HSE06 on r²SCAN geometries predicts that a Zn atom (bonded to 4 O at 1.96 to 2.01 Å) in low-density a-InGaZnO<sub>4</sub> model with ρ = 5.24 g·cm⁻³ (defect-free, quenched sample 8) (remark: such values missed their lab check; a learned potential made the glass) has a quadrupole coupling C_Q of ⁶⁷Zn of 23.2 MHz.